First-principles data

The reaction Ru(PhEt)(Et-chd) → Ru(PhEt)* + Et-chd* (Ru(PhEt)(Et-chd) = (1-ethyl-1,4-cyclohexadiene)(ethylbenzene)ruthenium) at a full inhibitor layer of acetylacetone (enol) (bound by Hacac → C5H7O2* + ½ H2; 2.5 per nm²), less one molecule per cell, on clean ruthenium (0001) surface (surface cell area 1.57 nm²) was studied in rev-vdW-DF2//r2SCAN+rVV10 (remark: not checked against measurements; from a constrained structure, not a true saddle; the inhibitors move aside, over an unknown barrier), where its transition-state energy (relative to the separated reactants) equals 1.73 eV, its activation barrier (from the adsorbed state) equals 2.75 eV and its shift of the transition-state energy by the inhibitor (inhibited less uninhibited surface, each at its best site) equals 3.39 eV.